We ran r2SCAN+U+rVV10 on monoclinic CuMoCl4 [P21/c] and found that its formation energy from the elements is -1.00 eV/atom.

We ran r2SCAN on trigonal CaMnTeO6 [P312] and found that its formation energy from the elements is -2.04 eV/atom.

When monoclinic HfTaTe4 [P2/m] is calculated with r2SCAN+rVV10, the formation energy from the elements is -0.66 eV/atom.

When Cs3Co2Al4F21 [C2221] is calculated with r2SCAN+rVV10, the formation energy from the elements is -3.30 eV/atom.

When tetragonal Sc6Sn2B3 [I4/mmm] is calculated with r2SCAN, the formation energy from the elements is -0.42 eV/atom.

When tetragonal Sc2FeSi2 [P4/mbm] is calculated with r2SCAN, the formation energy from the elements is -0.65 eV/atom.

We ran PBE on orthorhombic CsCuZrTe3 [Cmcm] and found that its formation energy from the elements is -0.82 eV/atom.

We ran r2SCAN+rVV10 on orthorhombic BaAuBr [Pnma] and found that its formation energy from the elements is -1.45 eV/atom.